{"formula": "Ca2S", "sg": "No. 166", "case": "neutral Vac_Ca (3-fold site), cell size N_atoms = 24", "xc": "DFT-PBEsol", "near-Fermi-level density of states (DOS, window half-width ≈ 0.4 eV) [states/eV per atom]": 0.472}